We ran TASK on interstitial H near the interface of SiO2 on relaxed Si0.25Ge0.75(001) (distance to interface 2 = 5.7 Å, in a-SiO2, CN(O) = 1 at q = +1, CN(Si) = 1 at q = -1) (remark: one site in one model; a metastable level in HSE06; the same calculation in HSE06 missed its lab check) and found that its ε(+1/0) − E_VBM, Si0.25Ge0.75 is 0.42 eV.